At the r²SCAN level, wurtzite GaAs (P6$_3$mc, No. 186) shows an E(NaCl-type) − E(this structure) of 408 meV/atom.